DFT results

PBE+U gives Gd2Si3N4O3 melilite a magnetic moment of 1.2 μB/atom. rev-vdW-DF2 gives trigonal CrAsCl in P3m1, No. 156 (remark: not the ground state) a magnetic moment of 1.0 μB/atom. PW91 gives tetragonal EuMnSb2 in I4/mmm, No. 139 (remark: not the ground state) a magnetic moment of 2.6 μB/atom. PBE+D3(BJ) gives orthorhombic Cd3Cu5O8 in Imm2, No. 44 a magnetic moment of 0.1 μB/atom.